Formula, Space group, System, Theory, Remark, Highest-frequency Γ mode without LO–TO splitting [cm^-1], experimental value
Te, R-3, at 0.5 GPa, r²SCAN, without LO-TO splitting, 136, "Te (phase not stated) at ambient pressure: highest zone-centre phonon = 142 cm⁻¹ (single crystal, 300 K, transverse mode, E perpendicular to c, infrared reflectivity oscillator fit)"